PBE run on LiAg3O2 in No. 72, under biaxial strain of +2% in the (001) plane finished: mh* (harmonic average over directions) = 0.609 m₀, elastic strain energy = 3.845 meV per atom, mean in-plane stress σ∥ (positive = tensile) = 2.255 GPa